Calculated properties

OH-terminated amorphous HfO2 (6.7 OH nm⁻²), reaction O-H* + Hf(NMe2)4 → O-Hf(NMe2)3* + HNMe2 (Hf(NMe2)4 = tetrakis(dimethylamido)hafnium) at a full inhibitor layer of hexanethiol (bound by HexSH + OH* → C6H13S* + H2O; 4.2 per nm²), less one molecule per cell,, lateral cell area 1.19 nm², under 10 Pa of gas by transition-state theory on r2SCAN+rVV10 (remark: not checked against measurements; from a constrained structure, not a true saddle; one patch of a glass that a learned potential made; the top may be a constrained point on the way into the layer; with estimated vibrations) => log10 of the rate constant from the adsorbed state in s⁻¹ at 250 °C -4.9